- Cu<sub>4</sub>FeS<sub>4</sub> (space group I-42m, No. 121): DFT-r2SCAN J<sub>s</sub> 0.31 T, degree of spin polarisation at the Fermi energy 100 %